DFT results

aluminum nitride, germanium-titanium pair (Ge<sub>Al</sub>–Ti<sub>Al</sub>), charge -1, spin 1/2, about Cs symmetry, nucleus: Al with 4 N at 1.86 to 1.90 Å, 3.32 Å from the atom with the most spin, mean of 2 alike; DD-PBE0 on HSE06 geometries; quadrupole coupling constant C<sub>Q</sub>(²⁷Al): -2.65 MHz; Voronoi spin population of the atom: 0.005 electrons